DFT results

AlBiO3 in C2/m; MACE-MPA-0 (machine-learned potential); formation energy from the elements -2.20 eV/atom
ZnMoSe4 in P2/c; AM05; formation energy from the elements -0.19 eV/atom
RbBe4As3 in P4/mmm; HSE06 hybrid DFT; formation energy from the elements -0.34 eV/atom
CaC4O4 in I4_1/amd; DFT (PBEsol); formation energy from the elements -1.18 eV/atom
C4H6Te4 in P21/c; vdW-DF2; formation energy from the elements 0.17 eV/atom
Au4CuIn4 in I-42m; optB88-vdW (remark: doubtful: it includes the strain energy of another functional's geometry); formation energy from the elements -0.10 eV/atom
Cd4SnSe2Te3 in R-3m; PET-OMat-S (machine-learned potential); formation energy from the elements -0.35 eV/atom
FeTa2Ga2 in P4/mbm; optB88-vdW (remark: doubtful: it includes the strain energy of another functional's geometry); formation energy from the elements -0.06 eV/atom
SrMnZn3 in Pm-3m; HSE06 hybrid DFT (remark: not the ground state); formation energy from the elements 0.16 eV/atom
Hf3TiIr6 in Amm2; DFT (PBEsol); formation energy from the elements -0.66 eV/atom
NbMo2Si3C6 in P3m1; r2SCAN meta-GGA; formation energy from the elements 0.10 eV/atom
Zr2TaSb in P4/mmm; SOGGA; formation energy from the elements -0.41 eV/atom